[PBE] TiNb2Ga [P42/mmc]: density = 7.38 g/cm³, energy above competing phases = 55 meV/atom, cohesive energy = 5.70 eV/atom, states at Fermi level = 1.28 per eV per atom
[r2SCAN] KAg2GeTe4 [I-42m]: density = 5.44 g/cm³, energy above competing phases = 32 meV/atom, cohesive energy = 2.76 eV/atom, states at Fermi level = 0.45 per eV per atom
[r2SCAN] ordered Rb0.5Na0.5Cu3S2 [Cmcm]: density = 4.90 g/cm³, energy above competing phases = 34 meV/atom, cohesive energy = 3.63 eV/atom
[r2SCAN+D4] As2Te11Cl4 [C2]: density = 4.85 g/cm³, energy above competing phases = 38 meV/atom
[r2SCAN] CaMoO3 [Pnma], NSP calculation: density = 5.21 g/cm³, cohesive energy = 5.82 eV/atom, states at Fermi level = 0.50 per eV per atom [lab value: CaMoO3 (perovskite type, Pnma): density = 5.171 g/cm³ (X-ray cell volume)]
[r2SCAN+rVV10] CuW3TeI5 [P-1]: density = 7.62 g/cm³, energy above competing phases = 50 meV/atom, cohesive energy = 4.05 eV/atom
[r2SCAN+U] NaAlCrF6 [Pc]: density = 3.39 g/cm³, energy above competing phases = 35 meV/atom
[r2SCAN] SrCaSi2N4 [P2221]: density = 3.96 g/cm³, cohesive energy = 5.42 eV/atom
[r2SCAN] U3ZrSb5 [P63/mcm]: density = 9.85 g/cm³, energy above competing phases = -53 meV/atom, cohesive energy = 4.62 eV/atom, states at Fermi level = 0.57 per eV per atom
[r2SCAN] Th2Sn [P63/mmc]: density = 10.70 g/cm³, cohesive energy = 5.50 eV/atom, states at Fermi level = 0.52 per eV per atom
[r2SCAN] BaSrCd4 [Imm2]: density = 6.12 g/cm³, energy above competing phases = 8 meV/atom, cohesive energy = 1.72 eV/atom, states at Fermi level = 0.62 per eV per atom
[r2SCAN] Li3CoH6 [R-3], no spin: density = 1.89 g/cm³, cohesive energy = 2.72 eV/atom
[r2SCAN+U] FeZrCl6 [P312]: density = 2.76 g/cm³, energy above competing phases = -4 meV/atom
[PBE] CrB-type ThCo: density = 11.67 g/cm³, energy above competing phases = -104 meV/atom, cohesive energy = 6.00 eV/atom, states at Fermi level = 0.70 per eV per atom
[r2SCAN] Ag5Re3O12 [P-4], NSP calculation: density = 6.03 g/cm³, cohesive energy = 4.74 eV/atom
[r2SCAN] NaVWO6 [P312]: density = 5.25 g/cm³, energy above competing phases = 105 meV/atom, cohesive energy = 5.73 eV/atom